First-principles data

Zr2Cr30P19 [P-6]; r2SCAN; bulk modulus 114 GPa
Sc3Pd4Sn [P4/mmm]; r2SCAN; elastic stiffness constant C11 189 GPa; elastic stiffness constant C12 77.3 GPa; elastic stiffness constant C13 112 GPa; elastic stiffness constant C33 147 GPa; elastic stiffness constant C44 46.0 GPa; elastic stiffness constant C66 16.3 GPa
Cs3GeS3 [C2/m]; r2SCAN+rVV10; m_e* (9° from c*) 0.62 m_0; conduction-band effective mass along b 0.63 m_0; effective electron mass at 9° to the a direction 1.3 m_0
Heusler Co2HfSn [Fm-3m]; r2SCAN; N(E_F) with SOC 0.18 per eV per atom
Zr3InN [R-3c]; r2SCAN (remark: elastically unstable); crystal density 7.29 g/cm^3
MoFe2P12 [Pbcn]; r2SCAN shifted to the HSE06 gap; refractive index for 589 nm light polarised parallel to the a-axis 4.82; real part of the refractive index for E ∥ b at 589 nm 4.76; refractive index n in the crystallographic c direction at λ = 589 nm 4.60
CuCoTeO6 [Pc]; HSE06; largest sphere-integrated Cu moment magnitude 1.15 μB; largest sphere-integrated O moment magnitude 0.12 μB
Cs3As2F9 [P-3m1]; HSE06; theoretical E_g^dir 4.89 eV; theoretical fundamental gap including spin–orbit effects 4.71 eV